DFT results

ordered Hf0.25Zr0.75N (C2/m), +0.75% [100] uniaxial strain by PBEsol → V/N 11.7 Å3/atom
Cu3Li (Pm-3m) by PBEsol → V/N 11.6 Å3/atom
Zn4Lu3Si2 (P-62m) by r2SCAN → V/N 17.6 Å3/atom
VTaN2 (P-3m1) by PBEsol → V/N 9.6 Å3/atom